First-principles data

1. TlF$_{5}$ (Cm): r²SCAN + SOC r2SCAN E$_{g}$ w/ SOC 3.12 eV